When Cd6S3Se2Te (P4/mmm) is calculated with SevenNet-l3i5 (machine-learned potential), the ΔHf is -0.43 eV atom⁻¹.

When TiHfSr2O6 (Fm-3m) is calculated with RPBE (remark: doubtful: it includes the strain energy of another functional's geometry), the ΔHf is -3.17 eV atom⁻¹.

We ran DFT-PBE on AlGaLa2O6 (C2/m) and found that its ΔHf is -2.92 eV atom⁻¹.

When Mg3Sn2As2O2 (I4/mmm) is calculated with DFT-r2SCAN, the ΔHf is -0.98 eV atom⁻¹.

We ran r²SCAN+rVV10 on SnGeCO (P3m1) and found that its ΔHf is 0.12 eV atom⁻¹.

We ran DFT-PBEsol on fluorite-type Sn2Pt and found that its ΔHf is -0.49 eV atom⁻¹.

We ran DFT (LDA) on CdSnSeTe (R3m) and found that its ΔHf is -0.36 eV atom⁻¹.

When Na2Cl3 (R-3c) is calculated with PBE+D3 (remark: doubtful: it includes the strain energy of another functional's geometry), the ΔHf is -1.35 eV atom⁻¹.